Simulation summary

| crystal | system | theory | remark | work function Φ of the uncoated substrate [eV] |
|---|---|---|---|---|
| bare (111)-oriented aluminum surface | ordered monolayer of the thiol C12H23F3S (R-SH → RS* + ½ H2, R = 12,12,12-trifluorododecyl), molecules packed at 4.15 per nm², 2 to a cell | BEEF-vdW on rev-vdW-DF2 geometries | not checked against measurements | 4.27 |